Q: What does r2SCAN give for BiNaO8W2 in C2/m, no. 12?
A: The volume is 13.4 Å³ per atom.

Task: estimate the r2SCAN result for Fe2Ni6Pt in C2/m, no. 12.
Answer: volume 11.4 Å³ per atom

Q: What does PET-OMat-S (machine-learned potential) give for H6K2NiPd in P-3m1, no. 164?
A: The volume is 14.0 Å³ per atom.

Q: What does PBEsol give for Ba2O8Sn3 in C2/m, no. 12?
A: The volume is 16.1 Å³ per atom.

Task: estimate the PBEsol result for AgAu3Sb in C2/c, no. 15.
Answer: volume 18.4 Å³ per atom

Task: estimate the PET-OMat-S (machine-learned potential) result for Rh5Cu in P4/mmm.
Answer: volume 13.7 Å³ per atom

Task: estimate the r2SCAN result for Cd4HgO5 in C2/m.
Answer: volume 13.3 Å³ per atom

Q: What does r2SCAN give for WIr3Co2 in C2/m?
A: The volume is 13.5 Å³ per atom.

Task: estimate the EAM (force field) result for Au5Ni in C2/m, no. 12 (remark: doubtful: it relaxed to a cell whose proportions differ from the given one's by over 8%).
Answer: volume 16.1 Å³ per atom

Q: What does PBEsol give for CuGa2LaPt4 in R-3m, no. 166?
A: The volume is 17.1 Å³ per atom.

Q: What does SevenNet-l3i5 (machine-learned potential) give for Mo3ReSn4W4 in Amm2, no. 38?
A: The volume is 19.3 Å³ per atom.

Q: What does LAK give for Hf3O8Zr in I-42m, no. 121?
A: The volume is 11.4 Å³ per atom.